Calculated properties

We ran AK13 on Na2LiO3 [Cm] and found that its relative permittivity ε_r (electronic contribution, averaged over directions) is 1.977 and its direction-averaged n(0) is 1.406. We ran rev-vdW-DF2 on NbPt2 [I4/mmm] and found that its formation energy per atom is -0.7 eV per atom. We ran PBEsol+SOC on hexagonal BaSi₂ [P6/mmm] (-1% uniaxial strain along [11-20]) and found that its density of states within about 0.2 eV of the Fermi energy is 0.600 states/eV per atom and its average Fermi velocity is 5.588 10⁵ m/s. When MnNiPtAl [F-43m] is calculated with LDA, the formation energy per atom is -0.5 eV per atom. When CaF2 [Fm-3m] (+2% uniaxial strain along [110]) is calculated with HSE, the theoretical band gap E_g is 9.4 eV. When unstrained CaF2 (Fm-3m) is measured, the band gap is 12.0 eV (approximate value). We ran GGA-PBEsol on monoclinic ZnTeO₄ [P2/c] and found that its incompressibility is 139 GPa. When tetragonal Ni₂CuIn [P4/mmm] is calculated with vdW-DF3-opt2, the incompressibility is 156 GPa. We ran r²SCAN on Y2ScCu [P4mm] and found that its density of states within about 0.2 eV of the Fermi energy is 1.331 states/eV per atom, its average Fermi velocity is 2.364 10⁵ m/s, its Drude plasma energy ħω_p averaged over directions is 3.319 eV, its ω_p (basal plane) is 3.764 eV, its Drude plasma frequency for light polarized along c is 2.170 eV and its orientationally averaged ρλ figure of merit is 12.57 10⁻¹⁶ Ω m². We ran PET-OMAD-S (machine-learned potential) on rhombohedral MgSe [R3m] and found that its Θ_D (elastic) is 203.2 K. We ran GGA-PBEsol on PtLi2In [P4/mmm] and found that its V/N is 16 Å³/atom. We ran r²SCAN on tetragonal La₂FeAlO₆ [I4/m] (+3% biaxial strain in the (001) plane) (remark: not the ground state) and found that its lowest optical phonon frequency at Γ (imaginary shown as negative) is -104.7 cm⁻¹. When CdMg4O5 [I-4m2] (+6.75% shear strain between [001] and [100]) is calculated with r²SCAN, the E_strain is 11.01 meV/atom and the tangential stress is 4.176 GPa.